DFT results

GeC (No. 166), in the unit cell of SiC by PBE → bulk modulus 257 GPa
ordered Cd0.75Zn0.25S (No. 215), in the unit cell of Cd3ZnSe4 by PBEsol → bulk modulus 33 GPa